When ZnS [F4̄3m] ([100] tensile deformation with full transverse and shear relaxation) is calculated with r2SCAN meta-GGA, the separation of the zinc–sulfur neighbours most extended by the load at 12.5% applied tensile strain is 2.377 Å, the separation of the zinc–sulfur neighbours most extended by the load at 15% applied tensile strain is 2.389 Å, the separation of the zinc–sulfur neighbours most extended by the load at 17.5% applied tensile strain is 2.403 Å, the separation of the zinc–sulfur neighbours most extended by the load at 20% applied tensile strain is 2.418 Å, the separation of the zinc–sulfur neighbours most extended by the load at 22.5% applied tensile strain is 2.435 Å and the separation of the zinc–sulfur neighbours most extended by the load at 25% applied tensile strain is 2.452 Å.